Simulation summary

Ta3WC4 in I4/mmm
functional: r²SCAN
cell volume per atom: 10.9 Å³ per atom